First-principles data

HSE06 ΔSCF on r2SCAN+rVV10 geometries predicts that an N atom (bonded to 2 C and Ti) of intact adsorbed Ti(NMe2)4 on clean β-Si3N4(0001) slab (coverage 0.67 per nm²) (remark: its lab check passed, but had no case like this; the surface is metastable, as it has a lower form; at best metastable, as a reacted form is lower; less sure, as electrons probably drifted into a level that the hole pulls down) has a core-level N 1s binding energy (from the vacuum level of the adsorbate-free surface, calibrated to one measured line) of 405.06 eV and a core-level N 1s binding-energy shift (relative to the substrate's own line) of 2.41 eV.

HSE06 on r2SCAN geometries predicts that a Ga atom (bonded to 5 O; to 4 O without the defect; 3.75 Å from the defect) at an O vacancy (charge +2; the missing O was bonded to 2 Ga and 1 Zn; nearest metals Ga at 1.9 Å, Ga at 2.2 Å, Zn at 2.5 Å, Ga at 3.4 Å and Ga at 3.5 Å) in a-Ga-Zn-O (cation ratio Ga:Zn = 2:1) (remark: such values missed their lab check; a learned potential made the glass) has a quadrupole coupling C_Q of ⁷¹Ga of -9.2 MHz.